Computed values

monoclinic HfO₂ [#14], Au_{Hf} defect, overall spin moment 1 μB when the defect charge is -2, 0 μB when it is -3 by DD-r2SCAN (remark: it has rearranged away from the named sites; such values missed their lab check) => vertical emission energy for radiative electron capture at charge state -2 0.83 eV, vertical optical transition energy for electron ionization at q = -3 4.74 eV
monoclinic ordered Hf₀.₅Zr₀.₅O₂ [#7], Ga_{Hf} defect, total magnetic moment 2 μB for q = +1 and 1 μB for q = 0, metastable configuration at q = 0 by DD-r2SCAN (remark: the same atoms are lower as another defect; such values missed their lab check) => vertical emission energy for radiative electron capture at charge state +1 3.95 eV
4H-SiC [P63mc], F on C's site next to a vacancy of Si, on the hexagonal site of Si and the quasi-cubic site of C, net spin 1 μB at charge +2 and 2 μB at charge +1 by HSE06 (remark: may be a broken-symmetry spin state; such energies were too low in their lab check) => vertical emission energy for radiative electron capture at charge state +2 2.12 eV, vertical optical transition energy for electron ionization at q = +1 2.67 eV, vertical PL energy, valence band hole captured by the defect at q = +1 0.47 eV, vertical optical ionization energy, hole to the valence band, initial charge state +2 1.02 eV
monoclinic InGaZnO₄ [#10], (Sn_{In}–V_{O}) defect complex, cation-ordered, In site with 6 O neighbours (mean 2.19 Å) and O site with 3 In + 1 Zn neighbours (mean 2.12 Å), moment 1 μB in charge state +2 and 0 μB in charge state +1 by HISS (remark: one charge is never the lowest (negative U); the pair isn't bound at some charges; such values missed their lab check) => vertical emission energy for radiative electron capture at charge state +2 0.37 eV, vertical optical transition energy for electron ionization at q = +1 2.66 eV, vertical PL energy, valence band hole captured by the defect at q = +1 1.39 eV, vertical optical ionization energy, hole to the valence band, initial charge state +2 3.67 eV